First-principles data

Formula	Symmetry	Case	Method	Result
InAl2PAs2	I-4m2, #119	uniaxial strain ∥ [110]: -3%	M05	calculated smallest direct gap 2.837 eV
Pt2AgAu5	I4/mmm	-	DFT-PBEsol	lowest ω_opt(Γ) (< 0 if imaginary) 59.58 cm^-1